[r²SCAN] SiC (space group F-43m, cubic), tensile axis ∥ [211], all other σ_ij = 0: bond distance r_Si–C (bond with the largest elongation, ε_tensile = 12.5%) = 2.082 Å, bond distance r_Si–C (bond with the largest elongation, ε_tensile = 15%) = 2.149 Å, bond distance r_Si–C (bond with the largest elongation, ε_tensile = 17.5%) = 2.233 Å, bond distance r_Si–C (bond with the largest elongation, ε_tensile = 18.8%) = 2.279 Å, bond distance r_Si–C (bond with the largest elongation, ε_tensile = 20%) = 2.341 Å